alpha-Al2O3 [R-3c], Re on Al's site, charge -1, spin 1/2, about C1 symmetry, nucleus: Al with 6 O at 1.81 to 1.98 Å, 3.47 Å from the atom with the most spin | PBEsol on HSE06 geometries (remark: the isotropic part lacks core polarization) | isotropic component of the aluminum-27 hyperfine interaction: 15.4 MHz | b(²⁷Al) = (A∥ − A_iso)/2: 1.05 MHz